First-principles data

In2MgTe4 (space group I-4); r²SCAN; Kurtz–Perry effective second-harmonic generation coefficient dKP: 59.6 pm/V; largest nonlinear optical coefficient d with fundamental and second harmonic polarised in the same direction: 81.5 pm/V; Miller's delta: 0.214 pm/V
MgZn7O8 (space group Cm); r²SCAN; Kurtz–Perry effective second-harmonic generation coefficient dKP: 7.31 pm/V; largest nonlinear optical coefficient d with fundamental and second harmonic polarised in the same direction: 15.3 pm/V; Miller's delta: 0.256 pm/V
zinc-blende BP; r²SCAN; Kurtz–Perry effective second-harmonic generation coefficient dKP: 8.70 pm/V; largest nonlinear optical coefficient d with fundamental and second harmonic polarised in the same direction: 11.9 pm/V; index of refraction (n): 2.957; Miller's delta: 0.019 pm/V; vs observed: refractive index = 3.34 (at 458 nm, 298 K, Brewster angle)
Ag3PS4 (space group Pmn2_1); r²SCAN; Kurtz–Perry effective second-harmonic generation coefficient dKP: 8.79 pm/V; largest nonlinear optical coefficient d with fundamental and second harmonic polarised in the same direction: 17.2 pm/V; Miller's delta: 0.055 pm/V
HfAg2F6 (space group P-62m); r²SCAN; Kurtz–Perry effective second-harmonic generation coefficient dKP: 0.95 pm/V; largest nonlinear optical coefficient d with fundamental and second harmonic polarised in the same direction: 1.38 pm/V; Miller's delta: 0.120 pm/V
Na5WO4N (space group Cmc21); r²SCAN; Kurtz–Perry effective second-harmonic generation coefficient dKP: 1.03 pm/V; largest nonlinear optical coefficient d with fundamental and second harmonic polarised in the same direction: 1.65 pm/V; Miller's delta: 0.129 pm/V
Zn2CdSe3 (space group Cc); r²SCAN; Kurtz–Perry effective second-harmonic generation coefficient dKP: 21.4 pm/V; largest nonlinear optical coefficient d with fundamental and second harmonic polarised in the same direction: 29.6 pm/V; Miller's delta: 0.131 pm/V
MgGeF4 (space group C2); r²SCAN; Kurtz–Perry effective second-harmonic generation coefficient dKP: 0.57 pm/V; largest nonlinear optical coefficient d with fundamental and second harmonic polarised in the same direction: 1.14 pm/V; Miller's delta: 0.205 pm/V
KSrCO3F (space group P-6m2); r²SCAN; Kurtz–Perry effective second-harmonic generation coefficient dKP: 1.34 pm/V; largest nonlinear optical coefficient d with fundamental and second harmonic polarised in the same direction: 1.95 pm/V; Miller's delta: 0.689 pm/V
GaLa3O6 (space group Cmc2_1); r²SCAN; Kurtz–Perry effective second-harmonic generation coefficient dKP: 1.34 pm/V; largest nonlinear optical coefficient d with fundamental and second harmonic polarised in the same direction: 2.16 pm/V; Miller's delta: 0.049 pm/V
Ag2SrF8 (space group I422); r²SCAN; Kurtz–Perry effective second-harmonic generation coefficient dKP: 0.00 pm/V; largest nonlinear optical coefficient d with fundamental and second harmonic polarised in the same direction: 0.00 pm/V
hexagonal CrSi2; r²SCAN; Kurtz–Perry effective second-harmonic generation coefficient dKP: 0.00 pm/V; largest nonlinear optical coefficient d with fundamental and second harmonic polarised in the same direction: 0.00 pm/V
Ga2Te3 (space group I4_1md); r²SCAN; Kurtz–Perry effective second-harmonic generation coefficient dKP: 7.47 pm/V; largest nonlinear optical coefficient d with fundamental and second harmonic polarised in the same direction: 10.4 pm/V; Miller's delta: 0.031 pm/V
Ba2AgCuS2F2 (space group P-4m2); r²SCAN; Kurtz–Perry effective second-harmonic generation coefficient dKP: 0.44 pm/V; largest nonlinear optical coefficient d with fundamental and second harmonic polarised in the same direction: 0.60 pm/V; Miller's delta: 0.008 pm/V
GaTe (space group R3m); r²SCAN; Kurtz–Perry effective second-harmonic generation coefficient dKP: 38.8 pm/V; largest nonlinear optical coefficient d with fundamental and second harmonic polarised in the same direction: 55.5 pm/V; Miller's delta: 0.090 pm/V
BeAg2SiSe4 (space group I-4); r²SCAN; Kurtz–Perry effective second-harmonic generation coefficient dKP: 20.7 pm/V; largest nonlinear optical coefficient d with fundamental and second harmonic polarised in the same direction: 28.2 pm/V; Miller's delta: 0.102 pm/V